Calculated properties

- NaAgCl$_{2}$ (space group P4/mmm), superlattice with a 1 + 1 repeat: BLYP ⟨ε$_{∞}$⟩ 3.563, mean long-wavelength refractive index 1.888